crystal, method, remark, electronic energy of reaction [eV], reaction free energy at 200 °C with each gas at 1 bar [eV], reaction free energy at 300 °C with each gas at 1 bar [eV], reaction free energy at 400 °C with each gas at 1 bar [eV]
"reaction WBr5(g) + 5/4 CH3OH(g) → W(s) + 5/4 CO(g) + 5 HBr(g), per W atom deposited", optB88-vdW//rev-vdW-DF2, "this method missed its lab check, putting depositions too far uphill", 3.15, 0.01, -0.52, -1.04